| crystal | case | method | remark | result |
|---|---|---|---|---|
| Rh(CH₂CHCH₂)(CO)₂* → Rh(CH₂CHCH₂)(CO)* + CO* on the (110) face of RhAl, Al/Rh-terminated, with 2.0 CH₂CHCH₂ nm⁻² preadsorbed | 1.01 nm² cell | rev-vdW-DF2 | - | Rh-C separation at the saddle point for the dissociating bond 2.60 Å; ν_imag of the transition state (magnitude, slab frozen) 83 cm-1; Bader charge on the adsorbate in the transition state (net) -0.86 e; zero-point energy contribution to the forward activation barrier -0.01 eV |
| reaction Rh(CH2CHCH2)(CO)2* + H* → Rh(CO)2* + CH3CHCH2* on Si-terminated MnP-type RhSi(011) (axes b < a < c) precovered with 12.6 H per nm² | 1.58 nm² cell | rev-vdW-DF2 | the layer rearranges into a higher form than its reference, and a lower one may exist; the barrier may be too low, as DFT didn't follow the whole path; DFT didn't follow the whole path | Rh-C separation at the saddle point for the dissociating bond 2.26 Å; C-H bond length in the transition state (forming bond) 1.58 Å; ν_imag of the transition state (magnitude, slab frozen) 1015 cm-1; Bader charge on the adsorbate in the transition state (net) -0.84 e; zero-point energy contribution to the forward activation barrier -0.06 eV |